Calculated properties

At the transition-state theory on optB88-vdW//r²SCAN+rVV10 level, the reaction Ru(cymene)(chd) → Ru(cymene)* + chd* (Ru(cymene)(chd) = (1,3-cyclohexadiene)(p-cymene)ruthenium) at a full inhibitor layer of aniline (bound by aniline → C6H6N* + ½ H2; 4.5 per nm²), less one molecule per cell, on bare TiN(100) (1.78 nm² cell, gas at 10 Pa) (remark: not checked against measurements; a structure isn't fully relaxed; from a constrained structure, not a true saddle; its electronic state is in doubt; the final products' energy is unknown; the inhibitors move aside, over an unknown barrier; with estimated vibrations) shows a log10 of the net rate per site in s⁻¹, ignoring competing reactions (150 °C) of -56.2, a log10 of the net rate per site in s⁻¹, ignoring competing reactions (250 °C) of -46.0 and a log10 of the net rate per site in s⁻¹, ignoring competing reactions (350 °C) of -39.0.

According to transition-state theory on ωB97M-V//r²SCAN+rVV10, the reaction Hf(NMe2)4 → HfC8H24N4(H)* (in which the surface's O-H bond parts, with what it took from the surface in brackets; Hf(NMe2)4 = tetrakis(dimethylamido)hafnium) at a full inhibitor layer of butyltrihydroxysilane (bound by Si(nBu)(OH)3 + OH* → SiC4H11O3* + H2O; 4.2 per nm²) on a-HfO2 with an OH site density of 6.7 sites/nm² (surface cell area 1.19 nm², p = 10 Pa) (remark: not checked against measurements; from a constrained structure, not a true saddle; one patch of a glass that a learned potential made; the product can fall back, so it assumes a further step that takes 1 s; the reference layer relaxed to a lower form; the top may be a constrained point on the way into the layer; with estimated vibrations) has a log10 of the net rate per site in s⁻¹, ignoring competing reactions (150 °C) of -7.0, a log10 of the net rate per site in s⁻¹, ignoring competing reactions (250 °C) of -9.4 and a log10 of the net rate per site in s⁻¹, ignoring competing reactions (350 °C) of -11.2.

At the transition-state theory on optB88-vdW//r²SCAN+rVV10 level, the reaction Al(iBu)3 → C12H26Al* + H* (by C-H scission; Al(iBu)3 = triisobutylaluminium) at a full inhibitor layer of butanethiol (bound by BuSH → C4H9S* + ½ H2; 5.7 per nm²) on clean ruthenium (0001) surface (surface cell area 1.57 nm², p = 10 Pa) (remark: not checked against measurements; from a constrained structure, not a true saddle; the final products' energy is unknown; the inhibitors move aside, over an unknown barrier; with estimated vibrations) shows a log10 of the net rate per site in s⁻¹, ignoring competing reactions (150 °C) of -36.7, a log10 of the net rate per site in s⁻¹, ignoring competing reactions (250 °C) of -30.2 and a log10 of the net rate per site in s⁻¹, ignoring competing reactions (350 °C) of -25.7.

According to transition-state theory on r²SCAN+rVV10, the reaction Si(OH)(OtBu)3 → C12H27O4Si* + H* (by C-H scission; Si(OH)(OtBu)3 = tris(tert-butoxy)(hydroxy)silane) on clean copper (111) surface (surface cell area 1.48 nm², p = 10 Pa) (remark: this method missed its lab check on sticking probabilities; assumes that the H is carried off; with estimated vibrations) has a log10 of the net rate per site in s⁻¹, ignoring competing reactions (150 °C) of -2.3, a log10 of the net rate per site in s⁻¹, ignoring competing reactions (250 °C) of -1.6, a log10 of the net rate per site in s⁻¹, ignoring competing reactions (350 °C) of -1.5 and a log10 of the net rate per site in s⁻¹, ignoring competing reactions (450 °C) of -1.5.

According to transition-state theory on optB88-vdW//r²SCAN+rVV10, the reaction Hf(MeCp)2Me2 → C14H19Hf* + H* (by C-H scission; Hf(MeCp)2Me2 = dimethylbis(methylcyclopentadienyl)hafnium) at a full inhibitor layer of butanethiol (bound by BuSH → C4H9S* + ½ H2; 6.1 per nm²) on clean tungsten (110) surface (surface cell area 1.48 nm², p = 10 Pa) (remark: not checked against measurements; from a constrained structure, not a true saddle; the final products' energy is unknown; the inhibitors move aside, over an unknown barrier; with estimated vibrations) has a log10 of the net rate per site in s⁻¹, ignoring competing reactions (150 °C) of -78.5, a log10 of the net rate per site in s⁻¹, ignoring competing reactions (250 °C) of -64.1 and a log10 of the net rate per site in s⁻¹, ignoring competing reactions (350 °C) of -54.3.

At the transition-state theory on r²SCAN+rVV10 level, the reaction O-H* + Ta(NtBu)(NMe2)3 → O-Ta(NtBu)(NMe2)2* + HNMe2 (Ta(NtBu)(NMe2)3 = (tert-butylimido)tris(dimethylamido)tantalum) at a full inhibitor layer of (dimethylamino)trimethylsilane (bound by SiMe3(NMe2) + H* → SiC3H9* + C2H7N; 2.8 per nm²), less one molecule per cell, on a-SiO2 with an OH site density of 4.1 sites/nm² (surface cell area 1.45 nm², p = 10 Pa) (remark: not checked against measurements; includes a rearrangement of the surface; one patch of a glass that a learned potential made; the slab has a lower form; with estimated vibrations) shows a log10 of the net rate per site in s⁻¹, ignoring competing reactions (150 °C) of 4.1, a log10 of the net rate per site in s⁻¹, ignoring competing reactions (250 °C) of 3.4 and a log10 of the net rate per site in s⁻¹, ignoring competing reactions (350 °C) of 2.3.